DFT results

Bi2SnF8 in No. 12
functional: hybrid DFT (HSE06)
calculated band gap: 5.30 eV

RbLi3Te2 in No. 12
functional: r2SCAN+rVV10
electron density of states mass: 4.1 m_e
effective density of conduction states at 300 K: 2.1e+20 per cm³
distance to the next conduction band: 0.53 eV
hole mass: 1.1 m_e
hole density of states mass: 3.7 m_e
effective density of valence states at 300 K: 1.8e+20 per cm³

AuZnAl in No. 70
functional: DFT (r2SCAN)
plasma frequency: 6.84 eV
rms Fermi velocity: 9.94 ×10⁵ m/s
resistivity times mean free path: 11.1 ×10⁻¹⁶ Ω m²
lowest plasma frequency: 6.29 eV
highest plasma frequency: 7.32 eV
resistivity times mean free path along best axis: 9.87 ×10⁻¹⁶ Ω m²

CaCu4Ge2 in R-3m
functional: DFT (r2SCAN)
electrons per atom (filled shells, Cu 3d): 9.7
band centre from the Fermi level (filled shells, Cu 3d): -3.28 eV
electrons per atom (filled shells, Ge 4s): 1.6
band centre from the Fermi level (filled shells, Ge 4s): -8.76 eV
electrons per atom (filled shells, Ge 4p): 3.7
band centre from the Fermi level (filled shells, Ge 4p): -2.99 eV